r²SCAN-L predicts that MgPtNiAl [F-43m] (remark: doubtful: it includes the strain energy of another functional's geometry) has a formation energy per atom of -0.69 eV per atom.

DFT-HSE06 predicts that MnFe2Ga [Immm] (remark: doubtful: it includes the strain energy of another functional's geometry) has a formation energy per atom of 0.18 eV per atom.